We ran HSE06 hybrid DFT on Ag3 S4 Tl1 Zr1 in P-43m, no. 215 (using the Ag₃TlTiS₄ cell parameters) and found that its average nearest-neighbor distance ⟨dNN⟩ is 2.528 Å and its mean distance d_avg of the 4 nearest atoms from the Zr site is 2.395 Å.
When Al3 Cu1 Pt1 Rh1 in Pmm2, no. 25 is calculated with BEEF-vdW, the N(E) within ~0.2 eV of EF is 0.536 states/eV per atom.
We ran PET-MAD-S 1.6 (machine-learned potential) on Sb1 Sc1 Y1 in P4/nmm, no. 129 and found that its Voigt–Reuss–Hill shear modulus is 41.08 GPa, its Hill Young's modulus EH is 102.3 GPa, its C11 is 106.3 GPa, its C12 is 58.44 GPa, its C13 is 30.77 GPa and its C33 is 149.5 GPa.
We ran r2SCAN meta-GGA on Hf1 In2 Ru8 Sc5 in P2/m, no. 10 and found that its bulk modulus is 167 GPa.